compound  symmetry  system  method  result
trigonal AlGaN2 (11-20)  #156  6.2 Å film  DFT-LDA  mean distance to the nearest neighbour 1.831 Å; distance between the film's outermost nuclei 4.762 Å; shortest distance between two atoms 1.785 Å
L12 InAg3 (111)  -  14.7 Å film  GGA-PBE  mean distance to the nearest neighbour 2.971 Å; distance between the film's outermost nuclei 12.80 Å; shortest distance between two atoms 2.950 Å
rhombohedral AlInPAs (11-20)  #160  12.2 Å film  GGA-PBEsol  mean distance to the nearest neighbour 2.437 Å; distance between the film's outermost nuclei 11.21 Å; shortest distance between two atoms 2.348 Å
NaZnSb (sodium zinc antimonide)  -  film with its surfaces parallel to the (100) planes, about 9 Å thick, with Mg for the outermost Zn  GGA-PBE  mean distance to the nearest neighbour 2.881 Å; height between the outermost atoms 6.841 Å; distance from a replaced site to the nearest atom of the rest of the film 2.706 Å
orthorhombic ZrHfAs4 (100)  #31  7.3 Å film  DFT-LDA  mean distance to the nearest neighbour 2.617 Å; distance between the film's outermost nuclei 6.051 Å; shortest distance between two atoms 2.525 Å
CoNiSi2  P4/mmm  (110) surface, 7.8 Å film  GGA-PBEsol  mean distance to the nearest neighbour 2.330 Å; distance between the film's outermost nuclei 6.024 Å; shortest distance between two atoms 2.249 Å
tetragonal NaC (disodium acetylide)  #142  (110)-oriented surface, 9.5 Å film  GGA-PBEsol  mean distance to the nearest neighbour 1.890 Å; distance between the film's outermost nuclei 8.015 Å; shortest distance between two atoms 1.261 Å
rhombohedral GaInPSb (11-20)  #160  4.3 Å film  GGA-PBE  mean distance to the nearest neighbour 2.477 Å; distance between the film's outermost nuclei 3.239 Å; shortest distance between two atoms 2.322 Å